First-principles data

Within PET-OMAD-S (machine-learned potential), Hf2Ge2SeS [P4mm] is found to have a bulk modulus K of 123 GPa. Y5AlN6 [Cmmm] was studied in HSE06 hybrid DFT, where its average volume per atom equals 14 A^3/atom.